Computed values

Compound & Symmetry & Method & ε_∞ & Frequency of the softest optical mode at the Brillouin-zone center [cm-1] & Highest optical phonon frequency for q → 0 including the nonanalytic term [cm-1] & Average frequency ω_avg of the polar lattice vibrations [cm-1] \\
\hline
CaHAsO4 & P1, no. 1 & r2SCAN & 2.89 & 69 & 2853 & 184 \\